NbTaCs2O6 (Fm-3m, cubic) | DFT-PBEsol | electron effective mass m*: 0.39 m_0
half-Heusler ScPtSb (F-43m) | DFT-r2SCAN | electron effective mass m*: 1.09 m_0
B1 NaBr, under 6 GPa | DFT-PBE | electron effective mass m*: 0.30 m_0
ZrCdO3 (R3c, rhombohedral), ε_biax = +0.5% in the (10-10) plane | AM05 | electron effective mass m*: 0.41 m_0
AlKF4 (I-4m2, tetragonal) | DFT-r2SCAN | electron effective mass m*: 0.58 m_0
ZnCd3Mg2Te6 (C222, orthorhombic) | DFT-PBE | electron effective mass m*: 0.10 m_0
AlGa3P4 (R3m, rhombohedral), ε_biax = -1.2% in the (0001) plane | revTPSS | electron effective mass m*: 0.38 m_0
Ge3Si3N8 (Pm, monoclinic), +1% strain applied along the [001] axis | rev-vdW-DF2 | electron effective mass m*: 0.37 m_0